DFT results

| Crystal | Space group | Case | Method | Remark | Result |
|---|---|---|---|---|---|
| monoclinic Ge₃Si | Cm | - | HSEsol | - | computed energy band gap 0.8 eV |
| trigonal HfSnS₄ | P3̄m1 | arsenic replacing sulfur (next to 3 Hf), 1 of 16 replaced | PBE+D3(BJ) | doubtful | net spin magnetization integrated over the cell 0.444 μ_B; largest atomic spin magnetic moment 0.074 μ_B |
| (110) rock-salt ScN surface | - | 9.5 Å thick | revPBE | doubtful: it includes the strain energy of another functional's geometry | surface energy γ 2.6 J/m² |
| (001) rutile VO₂ surface | P4₂/mnm | 7.0 Å thick | r2SCAN | doubtful: it includes the strain energy of another functional's geometry | surface energy γ 1.7 J/m² |